{"compound": "I4/mmm Pt2Si(100) on C2/m CuAl(001)", "method": "r²SCAN+rVV10", "ideal work of separation [J/m2]": 2.91, "minimum distance across the interface d_min [Å]": 2.39, "contact potential difference Φ(film) − Φ(substrate) [eV]": 1.36}
{"compound": "junction between CdSe and CdₓMg₁₋ₓSe (x = 0.25) on a (001) Cd₀.₆₈₇₅Mg₀.₃₁₂₅Se substrate", "method": "HSE06+SOC", "conduction-band offset (second layer minus the first layer) [eV]": 0.907, "valence-band offset (first layer minus the second layer) [eV]": 0.514, "computed bandgap of the first layer [eV]": 1.38, "computed bandgap of the second layer [eV]": 2.80}
{"compound": "MnTe (101̄0)/Si (111), lattice match 3", "method": "r²SCAN+rVV10 with HSE06 band edges", "valence-band offset (film minus the substrate) [eV]": 0.0744, "conduction-band offset (film minus the substrate) [eV]": 0.0238}
{"compound": "Nb6FePt", "space_group": "Pm-3", "method": "r²SCAN+rVV10", "heat of formation [eV atom⁻¹]": -0.23}
{"compound": "ScGe (010)/CuScS₂ (112̄0) interface", "method": "r²SCAN+rVV10", "minimum distance across the interface d_min [Å]": 2.56, "interface dipole barrier [eV]": -1.16}
{"compound": "GeS (001)/CuGaS₂ (110)", "method": "r²SCAN+rVV10 with HSE06 band edges", "valence-band offset (film minus the substrate) [eV]": 0.197, "conduction-band offset (film minus the substrate) [eV]": -0.298}
{"compound": "ZrS₃/WSeS van der Waals heterostructure", "method": "r²SCAN+rVV10 with HSE06 band edges", "remark": "this method failed a lab check: barrier for holes", "valence-band offset (bottom layer minus the top layer) [eV]": 0.660}
{"compound": "PdCu₃ (110) on an AlGa₃N₄ (010) [wurtzite (11-20)] substrate", "method": "r²SCAN+rVV10 with HSE06 band edges", "remark": "this method failed a lab check: a barrier's change between two metals on one substrate", "n-SBH [eV]": 1.63, "p-SBH [eV]": 2.10}
{"compound": "cubic CdS (110)/GeS (001) interface", "method": "r²SCAN+rVV10", "ideal work of separation [J/m2]": 0.300, "minimum distance across the interface d_min [Å]": 2.59, "interface dipole barrier [eV]": 0.121}
{"compound": "GaSb (110)/Sr₂NBr (101̄4)", "method": "r²SCAN+rVV10 with HSE06 band edges", "valence-band offset (film minus the substrate) [eV]": 0.877, "conduction-band offset (film minus the substrate) [eV]": -1.39}
{"compound": "W₂B (101)/Bi₂Se₃ (0001) interface", "method": "r²SCAN+rVV10", "minimum distance across the interface d_min [Å]": 2.47, "interface dipole barrier [eV]": -0.848}
{"compound": "junction between GaAs and AlAs₀.₄₃₇₅P₀.₁₈₇₅Sb₀.₃₇₅ on a (001) GaAs substrate", "method": "HSE06+SOC", "conduction-band offset (second layer minus the first layer) [eV]": 0.0111, "computed bandgap of the first layer [eV]": 1.30, "computed bandgap of the second layer [eV]": 1.20}
{"compound": "Mo₃Ge (100)/BaS (100) interface", "method": "r²SCAN+rVV10", "minimum distance across the interface d_min [Å]": 2.44, "interface dipole barrier [eV]": 1.69}
{"compound": "Ir (100) on a Ba₂SnO₄ (001) substrate", "method": "r²SCAN+rVV10 with HSE06 band edges", "remark": "this method failed a lab check: a barrier's change between two metals on one substrate", "n-SBH [eV]": 1.44, "p-SBH [eV]": 2.98}
{"compound": "F-43m GaSb(110) on Fm-3m K2Se(110)", "method": "r²SCAN+rVV10 with HSE06 band edges", "valence-band offset (film minus the substrate) [eV]": 2.08, "conduction-band offset (film minus the substrate) [eV]": -0.262}
{"compound": "two-layer ZrSiTe", "method": "r²SCAN+rVV10", "remark": "this method failed a lab check: work of separation", "W_sep [J/m2]": 0.456}